Calculated properties

According to r²SCAN+U+rVV10, NiPd2O5 (space group P-1) has a magnetic moment per atom of 0.00 μ_B/atom.